Simulation summary

Y-substituted polar orthorhombic ZrO2 with Y on 6.25% of cation sites and 1.56% of the O sites vacant to compensate it, (001) film at +2% biaxial strain, one quasi-random Zr30Y2O63 cell, single domain, axis 1 the long one and 3 along the polarization as counted from fluorite
functional: PBEsol
remark: not checked against measurements
e33 piezoelectric coefficient: -1.98 C/m2
e31 piezoelectric coefficient: -2.51 C/m2
e32 piezoelectric coefficient: -1.95 C/m2
e15 piezoelectric coefficient: -0.49 C/m2
e24 piezoelectric coefficient: 0.57 C/m2

Cr-substituted polar orthorhombic ZrO2 with Cr on 6.25% of cation sites and 1.56% of the O sites vacant to compensate it, stress-free, one quasi-random Zr30Cr2O63 cell, single domain, axis 1 the long one and 3 along the polarization as counted from fluorite
functional: r2SCAN+rVV10
remark: not checked against measurements
e33 piezoelectric coefficient: -1.70 C/m2
e31 piezoelectric coefficient: -1.29 C/m2
e32 piezoelectric coefficient: -1.60 C/m2
e15 piezoelectric coefficient: -0.18 C/m2
e24 piezoelectric coefficient: 0.64 C/m2

wurtzite AlN alloyed with Li and Ti at 2.08% and 4.17% of the cation sites, respectively, stress-free, one quasi-random Al45Ti2LiN48 cell, single domain
functional: HSE06
remark: not checked against measurements
e33 piezoelectric coefficient: 1.64 C/m2
e31 piezoelectric coefficient: -0.59 C/m2
e15 piezoelectric coefficient: -0.29 C/m2
e31,f piezoelectric coefficient of a substrate-clamped film: -1.13 C/m2

polar orthorhombic (Pca21) HfO2 with Sn on 25% of the cation sites, stress-free, one quasi-random Hf24Sn8O64 cell, single domain, axis 1 the long one and 3 along the polarization as counted from fluorite
functional: r2SCAN+rVV10
remark: not checked against measurements
e33 piezoelectric coefficient: -2.83 C/m2
e31 piezoelectric coefficient: -4.53 C/m2
e32 piezoelectric coefficient: -2.33 C/m2
e15 piezoelectric coefficient: -0.72 C/m2
e24 piezoelectric coefficient: 0.19 C/m2

wurtzite GaN alloyed with Li and P at 4.17% and 4.17% of the cation sites, respectively, stress-free, one quasi-random Ga44Li2P2N48 cell, single domain
functional: PBEsol
remark: not checked against measurements
e33 piezoelectric coefficient: 0.73 C/m2
e31 piezoelectric coefficient: -0.42 C/m2
e15 piezoelectric coefficient: -0.28 C/m2
e31,f piezoelectric coefficient of a substrate-clamped film: -0.60 C/m2

La,Ge-codoped polar orthorhombic (Pca2_1) ZrO2 with La on 12.5% and Ge on 6.25% of the cation sites and compensating vacancies on 3.12% of the O sites, stress-free, one quasi-random Zr26La4Ge2O62 cell, single domain, axis 1 the long one and 3 along the polarization as counted from fluorite
functional: r2SCAN+rVV10
remark: not checked against measurements; the polar phase is strongly distorted; a more distorted form of the stress-free polar phase is lower
e33 piezoelectric coefficient: -0.63 C/m2
e31 piezoelectric coefficient: -0.67 C/m2
e32 piezoelectric coefficient: -0.76 C/m2
e15 piezoelectric coefficient: 0.10 C/m2
e24 piezoelectric coefficient: 1.01 C/m2

Mg-substituted polar orthorhombic ZrO2 with Mg on 9.38% of cation sites and 4.69% of the O sites vacant to compensate it, stress-free, one quasi-random Zr29Mg3O61 cell, single domain, axis 1 the long one and 3 along the polarization as counted from fluorite
functional: r2SCAN+rVV10
remark: not checked against measurements; a more distorted form of the stress-free polar phase is lower; functionals disagree widely
e33 piezoelectric coefficient: -0.43 C/m2

wz-AlN with a cation-site La concentration of 8.33%, (0001) film at +2% biaxial strain, one quasi-random Al44La4N48 cell, single domain
functional: r2SCAN+rVV10
remark: not checked against measurements
e33 piezoelectric coefficient: 1.92 C/m2
e31 piezoelectric coefficient: -0.48 C/m2
e15 piezoelectric coefficient: -0.30 C/m2
e31,f piezoelectric coefficient of a substrate-clamped film: -1.17 C/m2

wurtzite GaN alloyed with Mg and Hf at 8.33% and 8.33% of the cation sites, respectively, (0001) film at -2% biaxial strain, one quasi-random Ga40Mg4Hf4N48 cell, single domain
functional: PBEsol
remark: not checked against measurements
e33 piezoelectric coefficient: 0.85 C/m2
e31 piezoelectric coefficient: -0.64 C/m2
e15 piezoelectric coefficient: -0.40 C/m2
e31,f piezoelectric coefficient of a substrate-clamped film: -0.92 C/m2

Sc/Ta co-substituted Pca2₁ HfO2 (Sc on 3.12% of cation sites, Ta on 3.12% of cation sites), stress-free, one quasi-random Hf30ScTaO64 cell, single domain, axis 1 the long one and 3 along the polarization as counted from fluorite
functional: r2SCAN
remark: not checked against measurements
e33 piezoelectric coefficient: -1.27 C/m2
e31 piezoelectric coefficient: -1.92 C/m2
e32 piezoelectric coefficient: -1.48 C/m2
e15 piezoelectric coefficient: -0.31 C/m2
e24 piezoelectric coefficient: 0.63 C/m2

wurtzite AlN alloyed with Ga and Y at 12.5% and 12.5% of the cation sites, respectively, stress-free, one quasi-random Al36Ga6Y6N48 cell, single domain
functional: LDA
remark: not checked against measurements
e33 piezoelectric coefficient: 1.79 C/m2
e31 piezoelectric coefficient: -0.72 C/m2
e15 piezoelectric coefficient: -0.43 C/m2
e31,f piezoelectric coefficient of a substrate-clamped film: -1.47 C/m2

wurtzite AlN alloyed with Zn and Mo at 12.5% and 4.17% of the cation sites, respectively, stress-free, one quasi-random Al40Zn6Mo2N48 cell, single domain
functional: HSE06
remark: not checked against measurements
e33 piezoelectric coefficient: 1.53 C/m2
e31 piezoelectric coefficient: -0.54 C/m2
e15 piezoelectric coefficient: -0.27 C/m2
e31,f piezoelectric coefficient of a substrate-clamped film: -1.06 C/m2